First-principles data

IBrCl2 (space group P-1) (at 2 GPa) was studied in HSE06+D3 (remark: without LO-TO splitting), where its ω_max(Γ) equals 331 1/cm.

ordered Ge0.5Sn0.5S0.75Se0.25 (space group Cm) was studied in LDA (remark: doubtful: it includes the strain energy of another functional's geometry), where its formation enthalpy equals -0.40 eV atom⁻¹.

Au2SiS3 (space group Cc) was studied in optB88-vdW, where its cell volume per atom equals 21.6 Å³/atom.

Pd4GeSi (space group P4/mmm) was studied in PET-OMat-S (machine-learned potential), where its formation enthalpy equals -0.54 eV atom⁻¹.

Within PBEsol, InAg3 (space group Pmmm) is found to have an e-ph coupling constant of 0.314 and an electron mean free path at 300 K of 18.28 nm.

Within PBEsol, NaAgHgGeSSe3 (space group P1) is found to have an elastic Debye temperature θ_D of 158.9 K.

Ge2Si3C3 (space group Pm) was studied in PET-OMat-S (machine-learned potential), where its lowest q = 0 optical phonon frequency ν_opt (minus sign if imaginary) equals 132.8 1/cm.

Within HSE06, ordered Sn0.875Si0.125 (space group R3m) (biaxial ε_∥ = -0.75%, (11-20) plane) is found to have a DOS within ~0.2 eV of E_F of 0.033 states/eV per atom, an E_strained − E_unstrained of 1.164 meV per atom and a mean in-plane stress σ_∥ (positive = tensile) of -0.760 GPa.

Co2AgSn4 (space group R-3m) was studied in LDA, where its DOS within ~0.2 eV of E_F equals 0.507 states/eV per atom.

RhScAl2S6 (space group R-3) was studied in PBEsol, where its static dielectric constant κ equals 19.5.

Within HSE06, VB2 (space group R-3m) (+1.6% uniaxial strain parallel to [0001]) is found to have a DOS within ~0.2 eV of E_F of 0.142 states/eV per atom, an E_strained − E_unstrained of 3.762 meV per atom and an applied uniaxial stress (σ > 0 for tension) of 9.248 GPa.

Within PET-OMat-S (machine-learned potential), WTi2O6 (space group C2) is found to have a shear modulus (VRH average) of 8.31 GPa, an E_VRH of 23.84 GPa, a Poisson's ratio (Voigt–Reuss–Hill average) of 0.435, a polycrystalline P-wave velocity of 4.761 km s⁻¹, a S-wave velocity of the polycrystalline material of 1.614 km s⁻¹ and an elastic Debye temperature θ_D of 195.8 K.